First-principles data

ScZrAl4 (#216) by DFT (r2SCAN) -> reflectance (450 nm) 58 %, reflectance (550 nm) 62 %, reflectance (633 nm) 62 %, reflectance (650 nm) 61 %
ordered Ba0.5Ca0.5Cu (#38) by DFT (r2SCAN) -> reflectance (450 nm) 44 %, reflectance (550 nm) 59 %, reflectance (633 nm) 65 %, reflectance (650 nm) 66 %
Ca5Ni15B4 (#194) by DFT (r2SCAN) -> reflectance (450 nm) 51 %, reflectance (550 nm) 56 %, reflectance (633 nm) 59 %, reflectance (650 nm) 59 %
Ru5Rh7 (#65) by DFT (r2SCAN) -> reflectance (450 nm) 77 %, reflectance (550 nm) 80 %, reflectance (633 nm) 81 %, reflectance (650 nm) 81 %
Lu5Ge3O (#193) by DFT (r2SCAN) -> reflectance (450 nm) 45 %, reflectance (550 nm) 40 %, reflectance (633 nm) 41 %, reflectance (650 nm) 41 %
Ca2Y (P-3m1) by DFT (r2SCAN) -> reflectance (450 nm) 53 %, reflectance (550 nm) 59 %, reflectance (633 nm) 60 %, reflectance (650 nm) 61 %
Ta5Mo4Pt (#123) by DFT (r2SCAN) -> reflectance (450 nm) 52 %, reflectance (550 nm) 56 %, reflectance (633 nm) 60 %, reflectance (650 nm) 61 %
Li2AgAl (#216) by DFT (r2SCAN) -> reflectance (450 nm) 67 %, reflectance (550 nm) 90 %, reflectance (633 nm) 92 %, reflectance (650 nm) 93 %
IrPd2Al8 (#12) by DFT (r2SCAN) -> reflectance (450 nm) 53 %, reflectance (550 nm) 54 %, reflectance (633 nm) 58 %, reflectance (650 nm) 58 %
TiCuGeSi (#129) by DFT (r2SCAN) -> reflectance (450 nm) 48 %, reflectance (550 nm) 53 %, reflectance (633 nm) 55 %, reflectance (650 nm) 56 %
SrAgGa (#194) by DFT (r2SCAN) -> reflectance (450 nm) 63 %, reflectance (550 nm) 64 %, reflectance (633 nm) 67 %, reflectance (650 nm) 67 %
Mn2IrGa (#123) by DFT (r2SCAN) -> reflectance (450 nm) 50 %, reflectance (550 nm) 52 %, reflectance (633 nm) 53 %, reflectance (650 nm) 54 %
Ag2ZnIn (P4/mmm) by DFT (r2SCAN) -> reflectance (450 nm) 81 %, reflectance (550 nm) 81 %, reflectance (633 nm) 79 %, reflectance (650 nm) 79 %
Mg2Pt2Sn (Immm) by DFT (r2SCAN) -> reflectance (450 nm) 38 %, reflectance (550 nm) 49 %, reflectance (633 nm) 56 %, reflectance (650 nm) 56 %
K3AgTe4 (Immm) by r2SCAN+rVV10 -> reflectance (450 nm) 25 %, reflectance (550 nm) 33 %, reflectance (633 nm) 47 %, reflectance (650 nm) 47 %
V5Ga4 (#139) by DFT (r2SCAN) -> reflectance (450 nm) 53 %, reflectance (550 nm) 56 %, reflectance (633 nm) 55 %, reflectance (650 nm) 55 %
Ca2NiAg (Amm2) by DFT (r2SCAN) -> reflectance (450 nm) 58 %, reflectance (550 nm) 58 %, reflectance (633 nm) 61 %, reflectance (650 nm) 60 %
Li6Ir2Ga (R-3m) by DFT (r2SCAN) -> reflectance (450 nm) 57 %, reflectance (550 nm) 61 %, reflectance (633 nm) 61 %, reflectance (650 nm) 61 %
Mg2RhZn6 (#164) by DFT (r2SCAN) -> reflectance (450 nm) 64 %, reflectance (550 nm) 64 %, reflectance (633 nm) 71 %, reflectance (650 nm) 72 %
ScIr4B4 (#137) by DFT (r2SCAN) -> reflectance (450 nm) 53 %, reflectance (550 nm) 51 %, reflectance (633 nm) 50 %, reflectance (650 nm) 51 %
Y2Cu3GaAl4 (#115) by DFT (r2SCAN) -> reflectance (450 nm) 50 %, reflectance (550 nm) 50 %, reflectance (633 nm) 45 %, reflectance (650 nm) 46 %
Sc2Fe3Ge (P63/mmc) by DFT (r2SCAN) -> reflectance (450 nm) 53 %, reflectance (550 nm) 54 %, reflectance (633 nm) 57 %, reflectance (650 nm) 58 %
Ir5Zn2GaB2 (#127) by DFT (r2SCAN) -> reflectance (450 nm) 43 %, reflectance (550 nm) 44 %, reflectance (633 nm) 48 %, reflectance (650 nm) 49 %
Sc6InGa2 (#71) by DFT (r2SCAN) -> reflectance (450 nm) 46 %, reflectance (550 nm) 50 %, reflectance (633 nm) 55 %, reflectance (650 nm) 56 %